| Formula | Symmetry | Theory | Result |
|---|---|---|---|
| barium zinc molybdenum oxide Ba₃ZnMo₂O₉ | C2 | hybrid DFT (HSE06) | highest Mo on-site moment magnitude within atom-centered spheres 0.46 μ_B |
| Ca₂Ni₃CuSn₄ intermetallic | P-4m2 | DFT (r2SCAN) | Ca 3d projected DOS at the Fermi level (states/eV per Ca atom) 0.38; Ni 3d projected DOS at the Fermi level (states/eV per Ni atom) 0.52; Cu 3d projected DOS at the Fermi level (states/eV per Cu atom) 0.12; Sn 5s projected DOS at the Fermi level (states/eV per Sn atom) 0.037; Sn 5p projected DOS at the Fermi level (states/eV per Sn atom) 0.45 |